First-principles data

Within harmonic transition-state theory on optB88-vdW//rev-vdW-DF2, the reaction Ir(C2H4)2(Cp)* → Ir(C2H4)2* + (Cp)* on Ir(111) precovered with 7.4 O per nm² (cell cross-section 1.61 nm^2) (remark: the same calculation in rev-vdW-DF2 missed its lab check on clean surfaces' barriers; the barrier may be far too high, as the path may not begin at the reactant's lowest pose; DFT didn't follow the whole path; may be too fast, as any rise to the separated fragments isn't counted) is found to have a lg(k_fwd/s⁻¹) at 200 °C of -2.9, a lg(k_fwd/s⁻¹) at 300 °C of -0.1 and a lg(k_fwd/s⁻¹) at 400 °C of 1.9.
Within DD-r2SCAN, the (Zn_Ga + Li_Ga) complex in wurtzite GaN (total spin moment of 1 μB in the 0 charge state and 2 μB in the -1 charge state, with a metastable structure in the -1 charge state) is found to have a configuration-coordinate difference ΔQ between the q = 0 and q = -1 equilibrium geometries of 3.24 amu^½ Å and a ΔR_max between charge states 0 and -1 of 0.32 Å.
Within LAK with a full core hole on r2SCAN geometries, an O atom (neighbours Ga at 1.86 Å (which has 4 O), Zn at 1.91 Å (4 O), In at 2.10 Å (5 O)) in amorphous InGaZnO4 of low density (5.53 g/cm³) (defect-free, quenched sample 8, 1 eV broadening, energy scale calibrated to ZnO's measured peak) (remark: such values missed their lab check; a learned potential made the glass) is found to have an onset energy of the oxygen K-edge NEXAFS spectrum at the 0.25 Mb level of 532.10 eV, an intensity-weighted mean energy of the O K-edge absorption (528–548 eV) of 538.48 eV, an O K-edge XAS peak position (1st of 2 peaks) of 534.3 eV and an O K-edge NEXAFS peak energy (2nd peak out of 2) of 536.9 eV.
A C atom (in CF; bonded to F, and to O and Hf of the surface) of reacted CF2 (split into CF (on Hf and O) and F (on Hf)) on bare m-HfO₂(1̄11) surface (adsorbed at a surface density of 0.76 × 10¹⁴ per cm²) was studied in r2SCAN ΔSCF on r2SCAN+rVV10 geometries (remark: not checked against measurements; other products may be lower; less sure, as electrons probably drifted into a level that the hole pulls down), where its C 1s CLS relative to C coordinated to 2 F in an isolated CF₂ molecule equals -4.59 eV and its core-hole screening part of the C 1s CLS relative to C coordinated to 2 F in an isolated CF₂ molecule equals -3.18 eV.
Within rev-vdW-DF2//r2SCAN+rVV10, the reaction O-H* + O-Al(OMe)2* → (O)2Al(OMe)* + MeOH (later ligand exchange; following O-H* + Al(OMe)3 → O-Al(OMe)2* + MeOH; the grafted Al is bonded to one O and one OH of the surface) on OH-covered a-SiO₂ with 4.1 OH sites per nm² (slab area 1.45 nm² per cell) (remark: not checked against measurements; one patch of a glass that a learned potential made) is found to have a reaction energy to the separated products of 1.53 eV, a reaction energy, separated-product limit, at the best site found of 1.27 eV, an energy change to the adsorbed products, before desorption of -0.11 eV and a desorption energy E_des of the gaseous product of 1.64 eV.
The band of the bend of NH bonded to Al and Hf (mixed with the antisymmetric Hf-N stretch of NH2 bonded to Hf; the lower in wavenumber of 2 such; one mode per cell) at the reacting site after the step N-H* + N-Hf(NH2)3* → (N)2Hf(NH2)2* + NH3 (earlier: HfCl4 binds at N-H and loses Cl as HCl, then NH3 replaces the grafted group's Cl with NH2, releasing HCl (three times)) on AlN(101̄0) passivated with one NH₂ group on every outermost Al and one H atom on every outermost N (supercell cross-section 0.9 nm²) was studied in GGA-PBEsol (remark: not checked against measurements; the product may have lower forms; rough, from few k-points), where its in-plane IR intensity per cell (x + y) equals 16 km/mol.
Within r2SCAN on PBEsol geometries, randomly placed Ar atoms on Ru sites in Ru (No. 194) (3.1 for every 100 atomic sites of the perfect crystal) is found to have a density of states at the Fermi level of 0.80 states/(eV atom).
Within r2SCAN+rVV10, a single phosphorus atom on a suspended single-layer 1H-WS₂ membrane with one sulfur atom missing from its upper side (site reached on approach from above) is found to have a z coordinate above the sheet's mid-plane of 1.54 Å, a Bader effective charge of P of -0.49 e, a magnetic moment in the PAW sphere of P of 0.13 μB, a closest P···W contact distance between guest and sheet of 2.39 Å, a maximum displacement of the membrane atoms of 0.14 Å and a net spin magnetisation of 1 μB.
the oxidation of a model Si(100) site by ClO⁻ in water (Si-Si bond of SiH₂-Si, edge of a Si10 cage with H caps) (with 3 extra water molecules treated explicitly, 1 mol L⁻¹ etchant, oxidation via a multistep mechanism) was studied in LC-ωPBE-D3(BJ)/SMD//B3LYP-D4 (remark: this method missed its lab check), where its relative Gibbs energy of the pre-reactive complex (25 °C, separated reactants as zero) equals 40.3 kJ mol⁻¹, its ΔG of TS1 for Si-O bond formation at 25 °C with respect to the separate reactants equals 53.8 kJ mol⁻¹, its free energy ΔG of the reaction intermediate referenced to infinitely separated reactants (adduct, 25 °C) equals 50.5 kJ mol⁻¹, its Gibbs energy of the second transition state relative to the separated reactants (Si-O forms, Si-Si breaks and O-Cl breaks, 25 °C) equals 89.6 kJ/mol and its relative free energy of the product complex (PC) at 25 °C, with the sum of the isolated reactants set to zero equals -402.1 kJ mol⁻¹.
Within DD-PBE0 on HSE06 geometries, the (Vac_O + Nb_Zr) complex in monoclinic ZrO₂ (charge -2, spin 1/2, on the O site with 4 Zr at a mean 2.21 Å, about C1 symmetry, nucleus: Nb with 6 O at 2.07 to 2.36 Å, part of the defect and with the most spin) (remark: transition-metal guests' couplings missed their lab check; the orbital term is left out, and may be large) is found to have an anisotropic hyperfine constant b of ⁹³Nb (A∥ = a + 2b) of -65.3 MHz.
Within LC-ωPBE-D3(BJ)/SMD//B3LYP-D4, the In-O bond-breaking step in the wet etch of In(OH)₂(H₂O)-OSi(OH)₃ (cluster model of In silicate) by aqueous HF with H₃O⁺ (3 extra explicit H2O, [preassociated etchant] = 1 M, via initial coordination of the entering group to the metal) (remark: this method missed its lab check; includes the metal's uptake of water; the metal may hold too few waters; forms with a further bridge, which can be much lower, were left out) is found to have a relative free energy of the product complex (PC) at 25 °C, with the sum of the isolated reactants set to zero of -88.1 kJ mol⁻¹.
The (C_B + C_B) complex in BN (No. 216) (charge -1, spin 1/2, about C1 symmetry, nucleus: B with 4 N at 1.55 to 1.61 Å, 2.65 Å from the atom with the most spin) was studied in HSE (remark: this charge is never the stable one; in a test radical the isotropic part was over 25% off the all-electron value), where its principal ¹¹B hyperfine coupling constant of smallest magnitude equals 15.7 MHz, its boron-11 HFC principal value (second largest in magnitude) equals 16.2 MHz, its largest-magnitude principal value of A(¹¹B) equals 21.8 MHz and its core-polarization correction to the ¹¹B Fermi-contact hyperfine coupling equals -1.63 MHz.
Within r2SCAN on r2SCAN+rVV10 geometries, a surface O atom (bonded to 3 Al; accepting an H bond from O; 2.4 Å below the adsorbate-free surface's top heavy atom) beside intact adsorbed acetylacetone (enol) on hydroxylated α-Al₂O₃(0001) surface with 5.1 terminal and 5.1 bridging OH groups per nm² (adsorbed at a surface density of 0.73 × 10¹⁴ per cm²) (remark: a bond of the surface opens) is found to have a ground-state Bader charge of O of -1.63 e and a Bader charge of O with the core hole (hole charge included) of -0.94 e.
interstitial H in amorphous In-W oxide (In:W = 5:1) (mean over sites) was studied in HSE06 + transition-state theory with r2SCAN prefactors (remark: a learned potential made the glass; not checked against measurements; in r2SCAN it would probably ionise first at some sites), where its log10(k/s⁻¹) for the lowest-barrier M–H → hydroxyl conversion at 100 °C, q = -1 equals 0.6, its log10(k/s⁻¹) for the lowest-barrier M–H → hydroxyl conversion at 250 °C, q = -1 equals 4.1 and its log10(k/s⁻¹) for the lowest-barrier M–H → hydroxyl conversion at 400 °C, q = -1 equals 6.1.
Within r2SCAN on HSE06 geometries, the (Ga_Mg + B_Mg) complex in rocksalt MgO (charge +1, spin 1/2, about Cs symmetry, nucleus: B with 3 O at 1.53 Å and 3 Mg at 2.53 Å, part of the defect and with the most spin) (remark: this charge is never the stable one; in a test radical the isotropic part was over 25% off the all-electron value) is found to have an isotropic ¹¹B hyperfine coupling constant of 685 MHz and a dipolar hyperfine coupling T of ¹¹B (A∥ = a_iso + 2T) of 37.9 MHz.
the reaction SiClF2* → SiClF* + F* on Si-terminated HfSi(210) (axes b < c < a) was studied in r2SCAN+rVV10//rev-vdW-DF2 (remark: not checked against measurements), where its reaction energy E_rxn, non-interacting separate adsorbates equals 0.05 eV.
one carbon atom incorporated on the titanium sublattice of TiSi at 5.1 Å below the Si/Ti-terminated (210) face (setting with a > c > b, off-site relaxation of C) was studied in r2SCAN+rVV10 on rescaled rev-vdW-DF2 geometries (remark: the same calculation in rev-vdW-DF2 missed its lab check on pure metals), where its energy cost of replacing one titanium atom by carbon, relative to gaseous CH₄ less 2 H₂ and to solid titanium equals 6.05 eV.
Within HSE06 ΔSCF, a Si atom (bonded to 3 O at 1.62 to 1.65 Å and 1 Ga at 2.48 Å; 1.7 Å from the defect's centre; 1.7 Å into the amorphous SiO2 from the interface at the Ga face (0001) of GaN) at an O vacancy (charge 0; 0.7 Å into the amorphous SiO2 from the interface at the Ga face (0001) of GaN) in a stack of slab of GaN with SiO₂-covered polar faces (remark: atoms' shifts narrowly missed their lab check; one small model of the interface; the frozen core made Si's shifts 12% too large in test molecules) is found to have a defect-induced shift in the Si 2p binding energy of the same atom of -0.87 eV.
Within HSE, Ir_Ge in ordered GeSe₀.₇₅S₀.₂₅ (No. 2) (ordered alloy, Wyckoff position 2i with 1 S and 2 Se neighbors at an average distance of 2.53 Å) is found to have a highest thermodynamically stable charge state of 1 e.
Within r²SCAN, Si on Al's site in MgAl2O4 spinel (Fd-3m) (remark: this charge state isn't settled) is found to have a nearest-neighbour Si–O distance, charge state 0 of 1.77 Å and an off-centre displacement of the Si atom at charge 0 of 0.10 Å.
Within RPBE//rev-vdW-DF2, cyclo[C(CHCH₃)CHCHCHCH]* → cyclo[C(CHCH₂)CHCHCHCH]* + H* on the Ni/Si-terminated NiSi(010) surface (axes b < a < c) is found to have an activation energy from the adsorbed reactant of 1.61 eV and a transition-state energy referenced to the vapor-phase reactant of 0.12 eV.
Ge_Se in alpha-As₂Se₃ (4e Wyckoff site, 2 As neighbours, mean distance 2.43 Å) was studied in HSE (remark: a charge may not be stable; a further charge may be stable), where its highest thermodynamically stable charge state equals 4 e.
one adsorbed Cr atom on an Rh(110) substrate was studied in GGA-PBEsol (remark: the same calculation in r2SCAN+rVV10 missed its lab check on barriers), where its lowest-barrier direction's hop activation energy equals 0.194 eV, its ΔE_hop, second easiest direction equals 1.251 eV and its Ea (exchange mechanism, adatom with surface atom) equals 0.529 eV.
Within r²SCAN, an O atom (bonded to 2 Ga and 1 Zn; 3.46 Å from the defect) at interstitial H (charge +1; as a hydroxyl; nearest metals Ga at 2.3 Å, Ga at 2.6 Å, In at 2.7 Å, Zn at 3.0 Å and Ga at 3.2 Å) in amorphous InGaZnO_x (In/Ga/Zn molar ratio 1/4/1) (remark: such values missed their lab check; a learned potential made the glass) is found to have a ¹⁷O quadrupole coupling C_Q (eQV_zz/h) of -4.64 MHz and an asymmetry parameter of the nuclear quadrupole interaction of 0.46.
one adsorbed Ge atom on an Fe(100) substrate was studied in transition-state theory on r2SCAN+rVV10 with RPBE's prefactor (remark: this method missed its lab check on barriers), where its hopping rate per path in the easiest direction at 25 °C equals 1.2e-09 s⁻¹, its hopping rate per path in the easiest direction at 100 °C equals 2.5e-05 s⁻¹, its hopping rate per path in the easiest direction at 250 °C equals 2.0 s⁻¹ and its hopping rate per path in the easiest direction at 400 °C equals 1100 s⁻¹.
Within r²SCAN, an In atom (bonded to 4 O; to 5 O without the defect; 3.27 Å from the defect) at an O vacancy holding two H (charge +2; as one H on metal and a hydroxyl; the missing O was bonded to 2 In and 1 Ga; nearest metals In at 2.0 Å, In at 2.1 Å, Ga at 2.8 Å, Ga at 3.0 Å and Ga at 3.4 Å) in amorphous InGaZnO_x (In/Ga/Zn molar ratio 3/2/1) (remark: not checked against measurements; a learned potential made the glass; without the cell's charged background, about 0.2 eV higher per unit of positive charge; with the core hole its sign may differ) is found to have an initial-state chemical shift of the In 1s binding energy from its mean in the defect-free film of 0.43 eV and an initial-state In 1s core-level binding energy shift relative to the same atom in the defect-free structure of 0.25 eV.
An O atom (bonded to 4 In; 2.45 Å from the defect) at interstitial H (charge +1; as a hydroxyl; nearest metals In at 2.5 Å, In at 2.6 Å, In at 2.7 Å, In at 2.8 Å and In at 3.2 Å) in amorphous oxide of In and Zn in the atomic ratio 5:1 was studied in HSE06 on r2SCAN geometries (remark: such values missed their lab check; a learned potential made the glass; the sign means little, as η is near 1), where its ¹⁷O quadrupole coupling C_Q (eQV_zz/h) equals -1.79 MHz.
Within ωB97X-D3(BJ), the reactant complex of the gas-phase ligand exchange MoI4 + SiH3N(CH3)2 → Mo(N(CH3)2)I3 + SiH3I (triplet) is found to have a silicon–iodine distance for the bond that the reaction forms of 3.47 Å and a Mayer bond index of the Si-I bond that the reaction creates of 0.05.
The reaction O-H* + TiBr4 → O-TiBr3* + HBr (first ligand exchange) on hydroxylated (001) surface of anatase TiO₂, bearing 4.7 terminal OH groups per square nanometre (periodic surface cell, 1.28 nm²) was studied in ωB97M-V//r2SCAN+rVV10 (remark: not checked against measurements), where its reaction energy from separated reactants to separated products equals -0.20 eV, its E_rxn at the most stable site found (separated products vs. separated reactants) equals -0.61 eV, its reaction energy to the adsorbed product state, referenced to the separated reactants, before desorption equals -0.31 eV and its E_des of the gaseous product equals 0.11 eV.
Within r2SCAN-D4//ωB97X-D3(BJ), the gas-phase dissociation ScCp2(SH) → ScCp2 + SH (remark: not checked against measurements) is found to have a bond strength (BDE, 0 K) of 3.83 eV.
a regular Ge-Ge bond site near the interface in model 2 of the GeO₂/Ge(001) stack (0.3 Å into the Ge from interface 1, at a site bonded to 3 Ge + 1 O) was studied in HISS (remark: one site in one model; shallow levels aren't counted), where its stable charge state throughout the Ge band gap equals 0.00 e.
Within PBEsol on r2SCAN geometries, Cd_V in VN (No. 187) (remark: not checked against measurements; a structure wasn't relaxed in its final electronic state) is found to have a defect formation energy of dissolved Cd, chemical potentials fixed by bulk Cd and bulk V of 7.04 eV.